compound	space group	system	method	remark	result
orthorhombic AuRbSe	Cmcm	small electron polaron	r2SCAN+rVV10	no self-trapped carrier was found	trapping energy 0.00 eV
KCu4AsS4	P21	self-trapped electron	r²SCAN	no self-trapped carrier was found	trapping energy 0.00 eV
rhombohedral ZnK4As2	R-3m	small electron polaron	r2SCAN+rVV10	no self-trapped carrier was found	trapping energy 0.00 eV
chalcopyrite GaCuS2	I-42d	small electron polaron	r²SCAN	no self-trapped carrier was found	trapping energy 0.00 eV
orthorhombic Sr3TeS2	Immm	small electron polaron	r2SCAN+rVV10	no self-trapped carrier was found	trapping energy 0.00 eV
tetragonal CdCuAgGeSe4	I-4	hole trapped by its own lattice distortion	r2SCAN+rVV10	no self-trapped carrier was found	trapping energy 0.00 eV
tetragonal Ga2ZnSiAs4	I-42m	small electron polaron	r²SCAN	no self-trapped carrier was found	trapping energy 0.00 eV
orthorhombic Ta3NaO8	Ibam	small electron polaron	r²SCAN	no self-trapped carrier was found	trapping energy 0.00 eV
antifluorite Mg2C	-	hole trapped by its own lattice distortion	r²SCAN	no self-trapped carrier was found	trapping energy 0.00 eV
monoclinic Zn3O9S2	P21/m	hole trapped by its own lattice distortion	r²SCAN	-	trapping energy 0.58 eV; level above valence band 2.06 eV; distortion energy 1.48 eV
orthorhombic AgNa4F5	Immm	hole trapped by its own lattice distortion	r²SCAN	-	trapping energy 1.19 eV; level above valence band 2.74 eV; distortion energy 1.55 eV; hopping barrier 0.44 eV
cubic ordered Mg0.25Hg0.75Te	P-43m	small electron polaron	r2SCAN+rVV10	no self-trapped carrier was found	trapping energy 0.00 eV
monoclinic Sc2SrF8	C2/m	hole trapped by its own lattice distortion	r²SCAN	-	trapping energy 1.87 eV; level above valence band 4.32 eV; distortion energy 2.45 eV
MgBeS2	I-42d	self-trapped electron	r²SCAN	no self-trapped carrier was found	trapping energy 0.00 eV
monoclinic HfMg2O4	C2/m	small electron polaron	r²SCAN	-	trapping energy 0.19 eV; level below conduction band 1.24 eV; distortion energy 1.05 eV; hopping barrier 0.09 eV
Bi2PdZrO6	C2	self-trapped electron	r²SCAN	-	trapping energy 0.43 eV; level below conduction band 1.23 eV; distortion energy 0.80 eV; hopping barrier 0.28 eV
Ag10Si3S11	P-1	self-trapped electron	r²SCAN	no self-trapped carrier was found	trapping energy 0.00 eV
monoclinic V2SnSrO8	C2/c	small electron polaron	r²SCAN	-	trapping energy 0.58 eV; level below conduction band 1.56 eV; distortion energy 0.98 eV; hopping barrier 0.29 eV
monoclinic Ag4K2S3	C2/m	hole trapped by its own lattice distortion	r²SCAN	no self-trapped carrier was found	trapping energy 0.00 eV
rhombohedral Ba2NH	R-3m	small electron polaron	r²SCAN	no self-trapped carrier was found	trapping energy 0.00 eV
orthorhombic AgPS	Pnma	small electron polaron	r²SCAN	no self-trapped carrier was found	trapping energy 0.00 eV
YZnAsO	P4/nmm	self-trapped electron	r²SCAN	no self-trapped carrier was found	trapping energy 0.00 eV
La3Ga5SnO14	P321	self-trapped electron	r²SCAN	By its imaginary polar vibration the perfect crystal would distort at 0 K, and these numbers are for the undistorted form	trapping energy 0.01 eV; level below conduction band 1.36 eV; distortion energy 1.35 eV
paratellurite (TeO2)	-	small electron polaron	r²SCAN	-	trapping energy 0.48 eV; level below conduction band 2.61 eV; distortion energy 2.13 eV